Crystal & Space group & Functional & Crystallographic density Dx [g/cm^3] & Energy relative to competing phases [meV/atom] & Cohesive energy per atom [eV atom⁻¹] & Density of states at the Fermi level [per eV per atom] \\
\hline
LaCuI & C2/m & r2SCAN+rVV10 & 5.94 & 10 & 4.19 & 0.25 \\